Simulation summary

Within HSE06-D3(BJ)//r2SCAN+rVV10 with a ωB97M-V cluster correction, the reaction O-H* + AlMe2Cl → O-AlMe2* + HCl (first ligand exchange) on α-cristobalite SiO₂(101) slab with 4.9 single Si–OH groups per square nanometer of surface (1.63 nm² supercell) (remark: not checked against measurements) is found to have a pre-reaction adsorption energy (negative = energetically favorable) of -1.46 eV, an overall reaction energy ΔE (isolated reactants → isolated products) of -0.82 eV, a reaction energy ΔEr before product desorption, referenced to the separated reactants of -1.21 eV and an energy required to desorb the gaseous product of 0.39 eV.